DFT results

PET-MAD-S 1.6 (machine-learned potential) gives MgAl2O4 (R3m) (-1.5% biaxial strain in the (0001) plane) an energy relative to the unstrained cell of 6.026 meV/atom and a mean in-plane stress, positive in tension of -7.022 GPa. CHGNet 0.3.0+D3(BJ) (machine-learned potential) predicts that LaSb5O12 (R-3m) (+2.4% biaxial strain in the (0001) plane) has an energy relative to the unstrained cell of 8.597 meV/atom and a mean in-plane stress, positive in tension of 3.853 GPa. PET-OMat-S (machine-learned potential) gives grattarolaite (Fe3PO7) (+2.4% biaxial strain in the (0001) plane, other dimensions held) (remark: not the ground state) an energy relative to the unstrained cell of 11.53 meV/atom and a mean in-plane stress, positive in tension of 6.130 GPa. CHGNet 0.3.0 (machine-learned potential) predicts that Ge2TeSe (R3m) (-3% biaxial strain in the (0001) plane) has an energy relative to the unstrained cell of 3.054 meV/atom and a mean in-plane stress, positive in tension of -0.630 GPa. PET-OMAD-S (machine-learned potential) gives SnMgO2 (P21/m) (-1.5% biaxial strain in the (001) plane) an energy relative to the unstrained cell of 0.865 meV/atom and a mean in-plane stress, positive in tension of -0.717 GPa. MACE-MPA-0 (machine-learned potential) predicts that CoNi3GeSi3 (Pm) (-1% biaxial strain in the (001) plane) has an energy relative to the unstrained cell of 1.985 meV/atom and a mean in-plane stress, positive in tension of -2.628 GPa. DFT-PBEsol predicts that SrHfTa2O8 (Cm) (+0.75% biaxial strain in the (001) plane) has an energy relative to the unstrained cell of 0.636 meV/atom and a mean in-plane stress, positive in tension of 1.443 GPa. DFT (LDA) predicts that GaAl4P2Sb3 (R3m) (-2.25% biaxial strain in the (10-10) plane) has an energy relative to the unstrained cell of 10.95 meV/atom and a mean in-plane stress, positive in tension of -3.175 GPa. SevenNet-0 (machine-learned potential) gives SrCu2N2 (P2/m) (+1.5% biaxial strain in the (010) plane, other dimensions held) an energy relative to the unstrained cell of 3.839 meV/atom and a mean in-plane stress, positive in tension of 2.769 GPa. CHGNet 0.3.0 (machine-learned potential) gives SrPbTi2O6 (Pmm2) (-0.75% biaxial strain in the (010) plane) an energy relative to the unstrained cell of 0.663 meV/atom and a mean in-plane stress, positive in tension of -1.100 GPa. PET-OMat-S (machine-learned potential) predicts that Ti2W2AlC3 (P3m1) (+0.5% biaxial strain in the (0001) plane) has an energy relative to the unstrained cell of 0.810 meV/atom and a mean in-plane stress, positive in tension of 2.128 GPa. Tersoff (force field) gives GeSi2 (P3m1) (-1% uniaxial strain along [0001]) an energy relative to the unstrained cell of 1.083 meV/atom and a uniaxial stress, positive in tension of -1.665 GPa.